1. C6 Nb1 Ta4 Ti1 [P3m1], neutral Vac_Ta (site 3 of 4), 48 atoms per supercell: HSE06 N(E) within ~0.4 eV of EF 0.247 states/eV per atom
2. Al3 Au2 Y1 [P6/mmm]: HSE06 N(E) within ~0.4 eV of EF 0.236 states/eV per atom
3. Co4 Cu1 Pt5 [P4/mmm], Fe_Co (site 2 of 2), dopant: Fe, 25%: r2SCAN N(E) within ~0.4 eV of EF 0.718 states/eV per atom, spin polarization near the Fermi level -54.82 %, total magnetization of the cell 11.06 μ_B, maximum spin magnetic moment on a single atom 3.283 μ_B
4. Nb1 Zn3 Zr4 [P4/mmm]: HSE06 N(E) within ~0.4 eV of EF 0.682 states/eV per atom, VRH shear modulus G 34.64 GPa, E_VRH 94.01 GPa, C11 132.6 GPa, C12 117.8 GPa, C13 90.11 GPa
5. Au1 Ca2 Sr1 [P4/mmm], neutral Vac_Ca, 32 atoms per supercell: OFR2 N(E) within ~0.4 eV of EF 0.899 states/eV per atom
6. Ba2 Ga1 Se1 [P2_1/m]: r2SCAN N(E) within ~0.4 eV of EF 0.560 states/eV per atom
7. WPd6Zn [P4/mmm], Au substituting for Pd (next to 8 Pd, 2 W and 2 Zn), 1 in 24: PBEsol N(E) within ~0.4 eV of EF 0.502 states/eV per atom
8. Pt2 Si1 [P31m], Cr_Si (site 1 of 2), 1 in every 9 substituted: HSE06 N(E) within ~0.4 eV of EF 0.209 states/eV per atom, spin polarization near the Fermi level 9.82 %, total magnetization of the cell 3.198 μ_B, maximum spin magnetic moment on a single atom 3.115 μ_B